Crystal  System  Method  Remark  Result
isolated neutral Al–S atom pair  most stable electronic state found, E = 0 for the dissociated atoms  scalar-relativistic Hartree-Fock  not checked against measurements  pair potential V(r) at r = 0.4 Å 1025.3 eV; pair potential V(r) at r = 0.45 Å 776.8 eV; pair potential V(r) at r = 0.5 Å 572.3 eV; pair potential V(r) at r = 0.6 Å 323.9 eV; pair potential V(r) at r = 0.7 Å 196.0 eV; pair potential V(r) at r = 0.8 Å 125.8 eV
isolated neutral Ca–Pt atom pair  most stable electronic state found, E = 0 for the dissociated atoms  scalar-relativistic LDA  not checked against measurements; lacks spin-orbit coupling, which matters here  pair potential V(r) at r = 1 Å 140.5 eV; pair potential V(r) at r = 1.1 Å 86.11 eV; pair potential V(r) at r = 1.2 Å 52.20 eV; pair potential V(r) at r = 1.3 Å 30.64 eV; pair potential V(r) at r = 1.4 Å 16.91 eV; pair potential V(r) at r = 1.5 Å 8.214 eV
isolated neutral Ca–Zr atom pair  most stable electronic state found, E = 0 for the dissociated atoms  scalar-relativistic Hartree-Fock  not checked against measurements  pair potential V(r) at r = 0.25 Å 8567.4 eV; pair potential V(r) at r = 0.3 Å 5654.8 eV; pair potential V(r) at r = 0.35 Å 3945.8 eV; pair potential V(r) at r = 0.4 Å 2724.1 eV; pair potential V(r) at r = 0.45 Å 1939.9 eV; pair potential V(r) at r = 0.5 Å 1429.5 eV
isolated neutral N–Pb atom pair  most stable electronic state found, E = 0 for the dissociated atoms  scalar-relativistic ωB97M-V  not checked against measurements  pair potential V(r) at r = 0.5 Å 926.0 eV; pair potential V(r) at r = 0.6 Å 519.2 eV; pair potential V(r) at r = 0.7 Å 302.8 eV
an isolated pair of neutral Fe and Y atoms  lowest electronic state found, relative to the separate atoms  scalar-relativistic Hartree-Fock  not checked against measurements  pair potential V(r) at r = 2 Å 3.469 eV
isolated neutral Be–Pd atom pair  most stable electronic state found, E = 0 for the dissociated atoms  scalar-relativistic PBE0  not checked against measurements  pair potential V(r) at r = 0.125 Å 8471.6 eV; pair potential V(r) at r = 0.15 Å 6138.5 eV; pair potential V(r) at r = 0.2 Å 3621.6 eV; pair potential V(r) at r = 0.25 Å 2336.7 eV; pair potential V(r) at r = 0.3 Å 1553.8 eV; pair potential V(r) at r = 0.35 Å 1058.5 eV
isolated neutral Te–Pb atom pair  most stable electronic state found, E = 0 for the dissociated atoms  scalar-relativistic ωB97M-V  not checked against measurements  pair potential V(r) at r = 0.9 Å 591.3 eV; pair potential V(r) at r = 1 Å 374.9 eV; pair potential V(r) at r = 1.1 Å 239.5 eV
isolated neutral He–Hf atom pair  most stable electronic state found, E = 0 for the dissociated atoms  scalar-relativistic CCSD(T)  not checked against measurements  pair potential V(r) at r = 0.1 Å 8956.9 eV; pair potential V(r) at r = 0.125 Å 6135.0 eV; pair potential V(r) at r = 0.15 Å 4399.3 eV; pair potential V(r) at r = 0.2 Å 2446.0 eV; pair potential V(r) at r = 0.25 Å 1477.3 eV; pair potential V(r) at r = 0.3 Å 958.1 eV
isolated neutral Rh–Cd atom pair  most stable electronic state found, E = 0 for the dissociated atoms  scalar-relativistic Hartree-Fock  not checked against measurements  pair potential V(r) at r = 0.8 Å 593.5 eV; pair potential V(r) at r = 0.9 Å 363.8 eV; pair potential V(r) at r = 1 Å 234.2 eV; pair potential V(r) at r = 1.1 Å 153.7 eV; pair potential V(r) at r = 1.2 Å 102.5 eV; pair potential V(r) at r = 1.3 Å 68.80 eV
an isolated pair of neutral Si and Ta atoms  lowest electronic state found, relative to the separate atoms  scalar-relativistic LDA  not checked against measurements; lacks spin-orbit coupling, which matters here  pair potential V(r) at r = 1.5 Å 9.724 eV; pair potential V(r) at r = 1.6 Å 4.519 eV; pair potential V(r) at r = 1.8 Å -1.319 eV; pair potential V(r) at r = 2 Å -3.765 eV; pair potential V(r) at r = 2.2 Å -4.403 eV
isolated neutral Ar–Pt atom pair  most stable electronic state found, E = 0 for the dissociated atoms  scalar-relativistic CCSD(T)  not checked against measurements; lacks spin-orbit coupling, which matters here  pair potential V(r) at r = 1.6 Å 8.727 eV; pair potential V(r) at r = 1.8 Å 2.866 eV; pair potential V(r) at r = 2 Å 0.728 eV; pair potential V(r) at r = 2.2 Å 0.090 eV; pair potential V(r) at r = 2.4 Å -0.004 eV; pair potential V(r) at r = 2.6 Å 0.065 eV
an isolated pair of neutral P and Re atoms  lowest electronic state found, relative to the separate atoms  scalar-relativistic LDA  not checked against measurements; lacks spin-orbit coupling, which matters here  pair potential V(r) at r = 1.5 Å 6.550 eV; pair potential V(r) at r = 1.6 Å 1.259 eV; pair potential V(r) at r = 1.8 Å -3.923 eV; pair potential V(r) at r = 2 Å -5.224 eV
an isolated pair of neutral N and I atoms  lowest electronic state found, relative to the separate atoms  scalar-relativistic MP2  not checked against measurements  pair potential V(r) at r = 0.2 Å 6939.5 eV; pair potential V(r) at r = 0.25 Å 4289.3 eV; pair potential V(r) at r = 0.3 Å 2824.2 eV; pair potential V(r) at r = 0.45 Å 1052.0 eV; pair potential V(r) at r = 0.5 Å 781.4 eV; pair potential V(r) at r = 0.6 Å 445.2 eV
isolated neutral He–I atom pair  most stable electronic state found, E = 0 for the dissociated atoms  scalar-relativistic ωB97M-V  not checked against measurements  pair potential V(r) at r = 0.35 Å 641.9 eV; pair potential V(r) at r = 0.4 Å 462.0 eV; pair potential V(r) at r = 0.45 Å 344.1 eV; pair potential V(r) at r = 0.5 Å 262.9 eV; pair potential V(r) at r = 0.6 Å 160.3 eV; pair potential V(r) at r = 0.7 Å 99.82 eV
isolated neutral Rb–Ta atom pair  most stable electronic state found, E = 0 for the dissociated atoms  scalar-relativistic CCSD(T)  not checked against measurements  pair potential V(r) at r = 0.6 Å 1660.8 eV; pair potential V(r) at r = 0.7 Å 936.7 eV; pair potential V(r) at r = 0.8 Å 563.9 eV; pair potential V(r) at r = 0.9 Å 352.1 eV; pair potential V(r) at r = 1 Å 225.4 eV
isolated neutral Cr–Ni atom pair  most stable electronic state found, E = 0 for the dissociated atoms  scalar-relativistic Hartree-Fock  not checked against measurements  pair potential V(r) at r = 2 Å 2.511 eV
isolated neutral Ti–I atom pair  most stable electronic state found, E = 0 for the dissociated atoms  scalar-relativistic r2SCAN  not checked against measurements  pair potential V(r) at r = 0.6 Å 1074.2 eV; pair potential V(r) at r = 0.7 Å 633.7 eV; pair potential V(r) at r = 0.8 Å 401.4 eV; pair potential V(r) at r = 0.9 Å 266.8 eV
isolated neutral Li–Ti atom pair  most stable electronic state found, E = 0 for the dissociated atoms  scalar-relativistic CCSD(T)  not checked against measurements  pair potential V(r) at r = 0.07 Å 8450.6 eV; pair potential V(r) at r = 0.1 Å 5011.2 eV; pair potential V(r) at r = 0.125 Å 3538.7 eV; pair potential V(r) at r = 0.15 Å 2631.1 eV; pair potential V(r) at r = 0.2 Å 1596.1 eV; pair potential V(r) at r = 0.25 Å 1030.6 eV
isolated neutral Tc–I atom pair  most stable electronic state found, E = 0 for the dissociated atoms  scalar-relativistic ωB97M-V  not checked against measurements  pair potential V(r) at r = 0.35 Å 8708.0 eV; pair potential V(r) at r = 0.4 Å 5999.1 eV; pair potential V(r) at r = 0.45 Å 4327.2 eV; pair potential V(r) at r = 0.5 Å 3221.6 eV; pair potential V(r) at r = 0.6 Å 1846.5 eV; pair potential V(r) at r = 0.7 Å 1067.2 eV
isolated neutral Xe–Pt atom pair  most stable electronic state found, E = 0 for the dissociated atoms  scalar-relativistic LDA  not checked against measurements  pair potential V(r) at r = 0.9 Å 537.6 eV; pair potential V(r) at r = 1 Å 338.5 eV; pair potential V(r) at r = 1.1 Å 213.8 eV
isolated neutral Y–Sb atom pair  most stable electronic state found, E = 0 for the dissociated atoms  scalar-relativistic ωB97M-V  not checked against measurements  pair potential V(r) at r = 2.2 Å 0.057 eV; pair potential V(r) at r = 2.4 Å -1.451 eV
an isolated pair of neutral Mn and Ba atoms  lowest electronic state found, relative to the separate atoms  scalar-relativistic PBE0  not checked against measurements  pair potential V(r) at r = 0.7 Å 655.2 eV; pair potential V(r) at r = 0.8 Å 403.7 eV; pair potential V(r) at r = 0.9 Å 247.6 eV; pair potential V(r) at r = 1 Å 152.6 eV; pair potential V(r) at r = 1.1 Å 96.78 eV; pair potential V(r) at r = 1.2 Å 62.79 eV
an isolated pair of neutral Co and Lu atoms  lowest electronic state found, relative to the separate atoms  scalar-relativistic MP2  not checked against measurements  pair potential V(r) at r = 0.3 Å 10475.9 eV; pair potential V(r) at r = 0.35 Å 6936.3 eV; pair potential V(r) at r = 0.4 Å 4670.0 eV
isolated neutral K–Cr atom pair  most stable electronic state found, E = 0 for the dissociated atoms  scalar-relativistic PBE0  not checked against measurements  pair potential V(r) at r = 0.5 Å 908.6 eV; pair potential V(r) at r = 0.6 Å 532.3 eV; pair potential V(r) at r = 0.7 Å 305.5 eV; pair potential V(r) at r = 0.8 Å 179.4 eV; pair potential V(r) at r = 0.9 Å 114.0 eV; pair potential V(r) at r = 1 Å 76.11 eV